Crystal & System & Method & Remark & Reaction entropy ΔS$_r$ (298 K, 1 bar) [J/(mol K)] & ΣZPE(products) − ΣZPE(reactants) [kJ mol⁻¹] \\
\hline
gas-phase reaction SiCl3(CH2CH2CH3) + SiH3OSiOSiH3 → SiCl(OSiH3)2(SiCl2(CH2CH2CH3)) & second reactant: a molecular model of a twofold Si, which is a silylene; surface modeled: silica & ωB97X-D3(BJ) & - & -187.9 & 6.9 \\
gas-phase reaction Si(CH3)2(N(CH3)2)2 + Si(OH)2(OSiH3)2 → Si(CH3)2(N(CH3)2)(OSi(OH)(OSiH3)2) + HN(CH3)2 & second reactant: a molecular model of a geminal silanol; surface modeled: silica & ωB97X-D3(BJ) & - & -38.4 & 6.4 \\
gas-phase SiH$_2$Cl$_2$ activation by Ni(PF$_3$)$_3$ through oxidative addition to yield Ni(SiH$_2$Cl)Cl(PF$_3$)$_3$ & - & ωB97X-D3(BJ) & a species has a lower, rearranged form & -188.6 & 5.6 \\
gas-phase silylation Cu(P(CH3)3)(acac) + SiH4 → Cu(P(CH3)3)(SiH3) + Hacac & Hacac: acetylacetone (enol), acac: acetylacetonate & ωB97X-D3(BJ) & - & 29.1 & 8.5 \\
addition reaction WOCl$_4$ + HCl → W(OH)Cl$_5$ in the gas phase & - & ωB97X-D3(BJ) & - & -131.4 & 11.3 \\
gas-phase reaction WCl$_5$ + HI → WCl$_4$I + HCl & - & ωB97X-D3(BJ) & - & 3.4 & 2.2 \\
gas-phase reaction HfCpCl3 + SiCl(OSiH3)3 → HfCl4 + Si(OSiH3)3(cyclo[CHCHCHCHCH]) & second reactant: a molecular model of a chloride; surface modeled: silica & ωB97X-D3(BJ) & - & -34.4 & -2.1 \\
gas-phase reaction between SiH$_3$N(CH$_3$)$_2$ and NH$_2$ yielding SiH$_2$N(CH$_3$)$_2$ and NH$_3$ by abstraction & - & ωB97X-D3(BJ) & - & -2.0 & 15.0 \\
gas-phase protolysis Cu(dmap)2 + HCl → Cu(dmap)Cl + Hdmap & Hdmap: 1-dimethylamino-2-propanol, dmap: 1-dimethylamino-2-propoxide & ωB97X-D3(BJ) & - & 71.2 & 11.2 \\
the gas-phase silylation Ru(Me-amd)2(CO)2 + SiH4 → Ru(Me-amd)(SiH3)(CO)2 + HMe-amd & HMe-amd: N,N'-dimethylacetamidine, Me-amd: N,N'-dimethylacetamidinate & ωB97X-D3(BJ) (ωB97X-V for some structures) & - & 51.3 & 10.9 \\
gas-phase insertion Al(CH3CH(CH3)O)(CH3)2 + SiCl2 → Al(CH3CH(CH3)O)(SiCl2CH3)(CH3) & - & ωB97X-D3(BJ) & - & -189.0 & 9.8 \\
the gas-phase protolysis Zn(C2H5)2 + HCOOH → Zn(C2H5)(HCOO) + C2H6 & - & ωB97X-D3(BJ) & - & -21.8 & 0.8 \\